Computed values

amorphous Ga-Zn oxide (Ga:Zn = 2:1), Ga atom (neighbours O at 1.86, 1.90, 1.95 and 2.27 Å; H at 1.55 Å; nearest metal Ga at 2.86 Å; 1.55 Å from the defect) at an O vacancy holding one H (charge +1; as H on metal; the missing O was bonded to 2 Ga and 1 Zn; nearest metals Ga at 1.7 Å, Zn at 3.0 Å, Ga at 3.0 Å, Ga at 3.2 Å and Ga at 3.5 Å); HSE06 on r²SCAN geometries (remark: such values missed their lab check; a learned potential made the glass; includes a lasting rearrangement of the glass); quadrupole coupling C_Q of ⁷¹Ga -29.3 MHz; field-gradient asymmetry η 0.22
amorphous In-Ga oxide (In:Ga = 1:5), Ga atom (bonded to 4 O at 1.82 to 1.89 Å) (the highest in coupling of 5 such), defect-free, quenched sample 6; HSE06 on r²SCAN geometries (remark: such values missed their lab check; a learned potential made the glass); quadrupole coupling C_Q of ⁷¹Ga 11.9 MHz
amorphous Ga-Zn mixed oxide with a molar Ga-to-Zn ratio of 5:1, Ga atom (bonded to 4 O; 3.96 Å from the defect) at an O vacancy with one H 2.8 Å away (charge -1; as H on metal; the missing O was bonded to 3 Ga; the metals nearest to the vacant site are Ga at 1.5 Å, Ga at 1.6 Å, Ga at 2.3 Å, Ga at 2.9 Å and Ga at 3.1 Å); DFT-r2SCAN (remark: such values missed their lab check; a learned potential made the glass; metals trap two of the electrons); quadrupole coupling C_Q of ⁷¹Ga 8.3 MHz; field-gradient asymmetry η 0.82
amorphous Ga-Zn oxide (Ga:Zn = 1:1), Ga atom (bonded to 4 O; 3.58 Å from the defect) at an O vacancy holding one H (charge +1; as H on metal; the missing O was bonded to 2 Ga and 1 Zn; nearest metals Zn at 1.9 Å, Ga at 2.0 Å, Ga at 3.1 Å, Zn at 3.3 Å and Zn at 3.5 Å); LAK on r²SCAN geometries (remark: such values missed their lab check; a learned potential made the glass); quadrupole coupling C_Q of ⁷¹Ga 18.9 MHz
a-InGaZnO (In:Ga:Zn = 1:3:2), Ga atom (bonded to 4 O; 2.67 Å from the defect) at interstitial H (charge -1; as a hydroxyl; nearest metals Ga at 2.4 Å, Ga at 2.7 Å, Ga at 2.7 Å, Zn at 2.7 Å and Zn at 2.7 Å); LAK on r²SCAN geometries (remark: such values missed their lab check; a learned potential made the glass; metals trap two of the electrons, and in HSE06 such forms are almost never as stable as charge +1; includes a lasting rearrangement of the glass; the sign means little, as η is near 1); quadrupole coupling C_Q of ⁷¹Ga 25.7 MHz
Ga₂O₃ with an amorphous structure, Ga atom (bonded to 4 O at 1.79 to 1.87 Å), defect-free, melt-quenched sample 5; DFT-r2SCAN (remark: such values missed their lab check; a learned potential made the glass; the sign means little, as η is near 1); quadrupole coupling C_Q of ⁷¹Ga -15.3 MHz; field-gradient asymmetry η 0.93
a-InGaZnO₄ model prepared by cooling at 3 K/ps, Ga atom (with a share of the trapped electrons; neighbours O at 1.88, 1.89 and 1.92 Å; nearest metal Ga at 2.60 Å; 1.68 Å from the defect) at an O vacancy with one H 3.7 Å away (charge -1; as H on metal; the missing O was bonded to 1 In, 1 Ga and 2 Zn; the metals nearest to the vacant site are Ga at 1.2 Å, Ga at 1.7 Å, Ga at 2.8 Å, Zn at 3.0 Å and In at 3.3 Å); HSE06 on r²SCAN geometries (remark: such values missed their lab check; a learned potential made the glass; it may ionize in a larger cell; metals trap two of the electrons, and in HSE06 such forms are almost never as stable as charge +1); quadrupole coupling C_Q of ⁷¹Ga -20.9 MHz; field-gradient asymmetry η 0.51
a-InGaZnO (In:Ga:Zn = 1:4:1), Ga atom (bonded to 5 O; to 4 O without the defect; 2.74 Å from the defect) at an O vacancy (charge +2; the missing O was bonded to 1 In, 1 Ga and 1 Zn; nearest metals Zn at 2.2 Å, In at 2.4 Å, Ga at 2.7 Å, Ga at 3.2 Å and Ga at 3.8 Å); HSE06 on r²SCAN geometries (remark: such values missed their lab check; a learned potential made the glass); quadrupole coupling C_Q of ⁷¹Ga 24.1 MHz
a-InGaZnO (In:Ga:Zn = 1:3:6), Ga atom (neighbours O at 1.83, 1.85 and 1.85 Å; H at 1.58 Å; nearest metal Zn at 2.95 Å; 1.58 Å from the defect) at interstitial H (charge -1; as H on metal; nearest metals Ga at 1.6 Å, Ga at 2.0 Å, Ga at 2.9 Å, In at 3.0 Å and Zn at 3.3 Å); HSE06 on r²SCAN geometries (remark: such values missed their lab check; a learned potential made the glass; usually not the lowest form at this charge); quadrupole coupling C_Q of ⁷¹Ga -13.2 MHz; field-gradient asymmetry η 0.82
a-InGaZnO (In:Ga:Zn = 2:1:3), Ga atom (bonded to 5 O; 3.77 Å from the defect) at interstitial H (charge -1; as a hydroxyl; nearest metals Zn at 2.5 Å, Zn at 2.5 Å, In at 2.7 Å, Ga at 2.7 Å and Zn at 3.2 Å); HSE06 on r²SCAN geometries (remark: such values missed their lab check; a learned potential made the glass; it may ionize in a larger cell; metals trap two of the electrons, and in HSE06 such forms are almost never as stable as charge +1); quadrupole coupling C_Q of ⁷¹Ga 6.6 MHz
amorphous In-Ga mixed oxide with a molar In-to-Ga ratio of 1:1, Ga atom (bonded to 4 O; to 5 O without the defect; 2.95 Å from the defect) at an O vacancy holding one H (charge -1; as H on metal; the missing O was bonded to 1 In and 2 Ga; nearest metals Ga at 1.7 Å, In at 2.0 Å, Ga at 3.0 Å, Ga at 3.5 Å and Ga at 3.5 Å); LAK on r²SCAN geometries (remark: such values missed their lab check; a learned potential made the glass; it may ionize in a larger cell; metals trap two of the electrons, and in HSE06 such forms are almost never as stable as charge +1; includes a lasting rearrangement of the glass); quadrupole coupling C_Q of ⁷¹Ga -10.0 MHz
amorphous In-Ga mixed oxide with a molar In-to-Ga ratio of 1:2, Ga atom (bonded to 4 O; 3.59 Å from the defect) at an O vacancy (charge 0; the missing O was bonded to 2 In and 1 Ga; nearest metals Ga at 1.6 Å, In at 1.7 Å, In at 2.7 Å, In at 2.9 Å and Ga at 3.4 Å); HSE06 on r²SCAN geometries (remark: such values missed their lab check; a learned potential made the glass); quadrupole coupling C_Q of ⁷¹Ga -7.1 MHz
a-InGaZnO (In:Ga:Zn = 1:1:2), Ga atom (bonded to 4 O at 1.81 to 1.88 Å), defect-free, melt-quenched sample 8; HSE06 on r²SCAN geometries (remark: such values missed their lab check; a learned potential made the glass); quadrupole coupling C_Q of ⁷¹Ga -12.7 MHz
a-InGaZnO (In:Ga:Zn = 2:1:2), Ga atom (bonded to 4 O; to 5 O without the defect; 3.55 Å from the defect) at an O vacancy (charge +2; the missing O was bonded to 2 In and 1 Zn; nearest metals In at 1.7 Å, In at 2.4 Å, Zn at 2.8 Å, Ga at 3.1 Å and Zn at 3.5 Å); DFT-r2SCAN (remark: such values missed their lab check; a learned potential made the glass); quadrupole coupling C_Q of ⁷¹Ga -16.7 MHz; field-gradient asymmetry η 0.70
a-InGaZnO (In:Ga:Zn = 10:1:1), Ga atom (bonded to 4 O; 1.97 Å from the defect) at an O vacancy (charge +2; the missing O was bonded to 3 In and 1 Ga; nearest metals Ga at 2.0 Å, In at 2.3 Å, In at 2.4 Å, In at 2.9 Å and In at 3.5 Å); LAK on r²SCAN geometries (remark: such values missed their lab check; a learned potential made the glass; includes a lasting rearrangement of the glass; the sign means little, as η is near 1); quadrupole coupling C_Q of ⁷¹Ga -14.6 MHz
amorphous In-Ga mixed oxide with a molar In-to-Ga ratio of 2:1, Ga atom (neighbours O at 1.80, 1.84, 1.87 and 1.94 Å; nearest metal Ga at 2.80 Å; 3.7 Å from the defect) at interstitial H (charge +1; as a hydroxyl; nearest metals Ga at 2.5 Å, In at 2.7 Å, In at 2.8 Å, Ga at 3.1 Å and In at 3.1 Å); DFT-r2SCAN (remark: such values missed their lab check; a learned potential made the glass; includes a lasting rearrangement of the glass); quadrupole coupling C_Q of ⁷¹Ga 17.8 MHz; field-gradient asymmetry η 0.76
a-InGaZnO (In:Ga:Zn = 1:2:1), Ga atom (bonded to 4 O; 3.80 Å from the defect) at interstitial H (charge -1; as H on metal; nearest metals Ga at 1.7 Å, In at 2.1 Å, Zn at 3.5 Å, Ga at 3.6 Å and Ga at 3.8 Å); DFT-r2SCAN (remark: such values missed their lab check; a learned potential made the glass; usually not the lowest form at this charge; includes a lasting rearrangement of the glass); quadrupole coupling C_Q of ⁷¹Ga -16.5 MHz; field-gradient asymmetry η 0.72
a-InGaZnO (In:Ga:Zn = 2:3:1), Ga atom (bonded to 4 O; 2.78 Å from the defect) at an O vacancy holding one H (charge -1; as H on metal; the missing O was bonded to 3 In and 1 Ga; nearest metals Ga at 2.0 Å, In at 2.3 Å, In at 2.3 Å, In at 2.4 Å and Ga at 2.8 Å); DFT-r2SCAN (remark: such values missed their lab check; a learned potential made the glass; it may ionize in a larger cell; metals trap two of the electrons, and in HSE06 such forms are almost never as stable as charge +1; includes a lasting rearrangement of the glass); quadrupole coupling C_Q of ⁷¹Ga -11.9 MHz; field-gradient asymmetry η 0.59
amorphous Ga-Zn oxide (Ga:Zn = 1:2), Ga atom (bonded to 4 O at 1.80 to 1.88 Å) (the 3rd highest in coupling of 3 such), defect-free, quenched sample 4; HSE06 on r²SCAN geometries (remark: such values missed their lab check; a learned potential made the glass); quadrupole coupling C_Q of ⁷¹Ga -12.0 MHz
a-InGaZnO (In:Ga:Zn = 3:2:1), Ga atom (bonded to 4 O; 3.89 Å from the defect) at an O vacancy (charge 0; the missing O was bonded to 1 In, 1 Ga and 2 Zn; nearest metals In at 1.7 Å, Zn at 1.9 Å, Zn at 2.2 Å, Ga at 2.6 Å and In at 3.6 Å); DFT-r2SCAN (remark: such values missed their lab check; a learned potential made the glass; includes a lasting rearrangement of the glass); quadrupole coupling C_Q of ⁷¹Ga 13.0 MHz; field-gradient asymmetry η 0.15